DFT results

trigonal CdCl6InRb [P312], (11-20) surface, film 13.3 angstroms in thickness
functional: DFT-LDA
calculated minimum vertical band gap: 3.018 eV